Within r2SCAN, Y3GaN (Pm-3m) (-0.8% uniaxial strain along [001]) is found to have a phonon-limited resistivity at 300 K of 27.1 μΩ cm.
Within r2SCAN, ZrNiSi4 (R-3m, rhombohedral) is found to have a phonon-limited resistivity at 300 K of 26.4 μΩ cm.
Within r2SCAN, Mo3Cu (Cmmm, orthorhombic) is found to have a phonon-limited resistivity at 300 K of 10.8 μΩ cm.
fluorite-type cobalt disilicide ((111) plane strained biaxially by +1%) was studied in r2SCAN, where its phonon-limited resistivity at 300 K equals 9.5 μΩ cm. Measurements on unstrained CoSi2 (Fm-3m) find a resistivity of 15 μΩ cm (single crystal, 298 K, high residual resistivity from defects).
NbVMo2 (Fm-3m, cubic) was studied in r2SCAN, where its phonon-limited resistivity at 300 K equals 6.0 μΩ cm.
Within r2SCAN, Ta3W4Nb (Pmm2, orthorhombic) is found to have a phonon-limited resistivity at 300 K of 69.7 μΩ cm.
Within r2SCAN, HfIrSi2 (Pmn21) is found to have a phonon-limited resistivity at 300 K of 83.4 μΩ cm.
Within r2SCAN, Ba2SiGe (Amm2, orthorhombic) (remark: doubtful) is found to have a phonon-limited resistivity at 300 K of 79.8 μΩ cm.
TiVMo6 (P4/mmm, tetragonal) was studied in r2SCAN, where its phonon-limited resistivity at 300 K equals 6.0 μΩ cm.
T′-phase lanthanum cuprate ((001) plane strained biaxially by +1%) was studied in PBEsol, where its phonon-limited resistivity at 300 K equals 35.0 μΩ cm.
MoAl5 (P-62m, hexagonal) was studied in r2SCAN, where its phonon-limited resistivity at 300 K equals 30.3 μΩ cm.
RuPt3 (Pmmm, orthorhombic) was studied in PBEsol, where its phonon-limited resistivity at 300 K equals 12.6 μΩ cm.